Crystal  Case  Method  Remark  Result
ZrO2 (Pca2₁) doped with Ge at 6.25% of the cation sublattice  (001) film at +1% biaxial strain, one quasi-random Zr30Ge2O64 cell, uniform polarization reversal with oxygen crossing the cation planes, through Pbcm  HSE06 on r²SCAN+rVV10 geometries  -  calculated band gap (at the transition state) 4.88 eV
hydrolytic Si–O scission in aqueous acid (H3O⁺) of the SiF3-OGe(OH)3 cluster representing the oxide of SiGe  3 further explicit waters, etchant at 1 mol/L, associative path  ωB97M-V/SMD//B3LYP-D4  this method missed its lab check; probably too high, as the hydronium must stay beside the bond  free energy of the pre-reaction complex with respect to the isolated reactants at 25 °C 35.7 kJ/mol; ΔG‡(TS1) vs. separated reactants (Si–O formation, 25 °C) 51.4 kJ/mol; Gibbs free energy of the first intermediate (adduct) relative to the separated reactants at 25 °C 39.7 kJ/mol; ΔG of TS2 vs. separated reactants (H transfer, 25 °C) 54.9 kJ/mol; G_rel of intermediate 2 (adduct, 25 °C, reference: reactants at infinite separation) 54.2 kJ/mol; relative Gibbs energy of intermediate 3 (adduct, 25 °C, separated reactants = 0) 49.3 kJ/mol